A Ga atom (bonded to 4 O; 3.85 Å from the defect) at interstitial H (charge +1; as a hydroxyl; nearest metals In at 2.6 Å, Ga at 2.6 Å, In at 2.8 Å, In at 3.1 Å and In at 3.1 Å) in amorphous In-Ga-Zn oxide (In:Ga:Zn = 3:2:1) was studied in LAK on r²SCAN geometries (remark: such values missed their lab check; a learned potential made the glass; includes a lasting rearrangement of the glass), where its ⁷¹Ga NMR quadrupolar coupling parameter C_Q equals 32.1 MHz. Within HSE06, the point defect Ru(Hf) in monoclinic HfO2 [No. 14] (charge +1, spin 3/2, about C1 symmetry, nucleus: O with 3 Hf at 2.06 to 2.12 Å, 2.76 Å from the atom with the most spin) is found to have a net p-electron spin within the atom's projector augmented-wave sphere of 0.023 electrons. Within r²SCAN+rVV10, the band of the Ga-Cl stretch of Cl bonded to Ga (one mode per cell) at the reacting site after the step HfCl4 → HfCl3* + Cl* on bare GaAs(110) (cell area 1.4 nm²) (remark: the product may have lower forms) is found to have an average interatomic distance in the bonds that stretch of 2.194 Å and a Cartesian interatomic force constant along the bond of 10.2 eV/Å². An O atom (bonded to 2 Ga and 1 Zn; 3.11 Å from the defect) at an O vacancy (charge 0; the missing O was bonded to 3 Ga; nearest metals Ga at 1.4 Å, Ga at 1.6 Å, Ga at 3.3 Å, Zn at 3.3 Å and Zn at 3.3 Å) in amorphous oxide with a metal composition of In:Ga:Zn = 1:3:2 was studied in HSE06 on r²SCAN geometries (remark: such values missed their lab check; a learned potential made the glass), where its ¹⁷O quadrupole coupling C_Q (eQV_zz/h) equals 4.15 MHz. Si on Pd's site paired with one Pd vacancy in Pd2Si [P-62m] was studied in r2SCAN (remark: this method missed its lab check on diffusion in compounds; its lowest form is 2 × Pd vacancy plus Si interstitial; may not be converged with the cell's size; may depend on the cell's size; the crystal distorts easily, so it may depend on the cell), where its effective E_f of the defect in stoichiometric material at 300 °C equals 2.33 eV. Ru in place of one N atom 4.8 Å below the N-terminated ε-TaN(10-11) surface (Ru relaxes off the site) was studied in rev-vdW-DF2 (remark: this method missed its lab check on pure metals), where its substitution energy (Ru taken from solid Ru, N returned to gaseous NH3 minus 3/2 H2) equals 6.95 eV. Within LC-ωPBE-D3(BJ)/SMD//B3LYP-D4, the aqueous cleavage of the Si-O bond of Si(OH)F2-OSi(OH)3 (a cluster model of SiO2) by OH⁻ (3 further explicit waters, etchant at 1 mol/L, associative path) (remark: this method missed its lab check) is found to have a largest free energy barrier at 25 °C measured from the reactants or any preceding minimum of 59.3 kJ mol⁻¹ and a decadic logarithm of the Eyring–Polanyi rate per bond in s⁻¹ at 25 °C with etchant at 1 mol dm⁻³ of 2.4. The P(C)-V(C) associate in 4H-SiC [No. 186] (4H polytype, charge +2, spin 1/2, on the quasi-cubic site of C and the quasi-cubic site of C, about C1 symmetry, nucleus: Si with 2 C at 1.87 Å, 1 P at 2.21 Å and 1 Si at 2.63 Å, 3.23 Å from the atom with the most spin) was studied in HSE06 (remark: the isotropic part lacks core polarization), where its isotropic hyperfine interaction with the ²⁹Si nucleus equals -158 MHz and its b(²⁹Si) (A∥ = a + 2b) equals -15.1 MHz.